DFT results

PdCs2Cl6 [Fm-3m] was studied in r2SCAN+rVV10, where its density equals 3.75 g/cm³, its energy above competing phases equals -76 meV/atom and its cohesive energy equals 3.07 eV/atom.
ZnBeSi2As4 [I-4] was studied in Boltzmann equation in r2SCAN, where its share of the lattice thermal conductivity that is tunnelling between modes at 300 K by the Boltzmann equation in r2SCAN equals 0.00 %, its ratio of the best direction's lattice thermal conductivity to the worst's at 300 K by the Boltzmann equation in r2SCAN equals 1.11, its lattice thermal conductivity in its worst direction at 300 K by the Boltzmann equation in r2SCAN equals 36.37 W/(m K), its mean width of the phonons, as a share of their frequency, at 300 K by the Boltzmann equation in r2SCAN equals 0.40 % and its mean lattice thermal conductivity at 300 K by the Boltzmann equation in r2SCAN equals 39.13 W/(m K).
the VTa5(010) surface [Cmmm] was studied in r2SCAN, where its work function equals 4.84 eV.
Within r2SCAN+rVV10, Hf2AlN MAX phase [P63/mmc] is found to have a density of 10.65 g/cm³, an energy above competing phases of 37 meV/atom, a cohesive energy of 6.69 eV/atom and a states at Fermi level of 0.32 per eV per atom.
Within r2SCAN, HfZnO3 [R-3c] is found to have a net magnetic moment of 0.00 μB/atom.
AgSbTe2 [R-3m] was studied in G0W0@r2SCAN, where its lifetime of electrons at 2 eV by G0W0 equals 9.5 fs, its inelastic mean free path of electrons at 2 eV by G0W0 equals 8.0 nm, its inelastic mean free path of electrons at 5 eV by G0W0 equals 2.0 nm, its lifetime of holes at 2 eV by G0W0 equals 11.5 fs and its inelastic mean free path of holes at 2 eV by G0W0 equals 9.2 nm.
GeSe2 [Fdd2] was studied in r2SCAN+rVV10, where its density equals 4.38 g/cm³, its energy above competing phases equals 11 meV/atom and its cohesive energy equals 3.44 eV/atom. In experiments on GeSe2 (amorphous), the density is 4.22 g/cm³. In experiments on GeSe2 (phase not stated), the cohesive energy is 3.14 eV per atom (heats of formation).
Li2TiGeO5 [P4/nmm] was studied in r2SCAN+U, where its volume equals 10.8 Å³/atom.